First-principles data

hybrid DFT (HSE06) run on Ga7P2As5 in I-4m2, Te substituting for As (site 3 of 3), 1 in 10 finished: computed largest gap near EF = 1.399 eV, computed HOMO-LUMO energy gap ΔEHL = 0.000 eV
DFT (r2SCAN) run on Au5Sn in R32, Y substituting for Au (next to 10 Au and 2 Sn), 1 in 20 (remark: doubtful: it includes the strain energy of another functional's geometry) finished: energy of substitution = -2.41 eV
hybrid DFT (HSE06) run on Cd4Al3GaAs4S4 in R3m finished: ΔE_mix vs. R3m CdGaAsS and R3m CdAlAsS = 0.522 meV/atom
DFT (r2SCAN) run on Ir₇CdV₈ in Fmmm, two dopants in close proximity (remark: doubtful) finished: pair association energy (negative favors association) = 0.059 eV
HISS+SOC run on Pt₂YBaP₂ in P3̄m1, neutral Ba-site vacancy (V_Ba), cell size N_atoms = 24 finished: electronic DOS in a window of about ±0.4 eV centered on the Fermi energy = 0.395 states/eV per atom
hybrid DFT (HSE06) run on In₂Ti₄C in I4₁/amd, Zr-on-Ti substitution (Zr_Ti) (13-fold site), 1/16 substitution finished: energy of substitution = -0.20 eV
hybrid DFT (HSE06) run on VTi₃S₈ in Immm finished: electronic DOS in a window of about ±0.4 eV centered on the Fermi energy = 0.103 states/eV per atom, spin polarization near the Fermi level = 66.02 %, highest spin magnetic moment among all atomic sites = 1.173 Bohr magnetons
LDA+U run on Ni2PtF8 in C2/m (remark: not the ground state; doubtful) finished: CBM effective mass = 2.01 m_e